Computed values

| Formula | Symmetry | Functional | Enthalpy of mixing ΔH_mix from the P4/nmm end members Na5PO4Te and Na5AsO4Te [meV atom⁻¹] |
|---|---|---|---|
| Na10AsPO8Te2 | P-4m2 | DFT (r2SCAN) | 0.729 |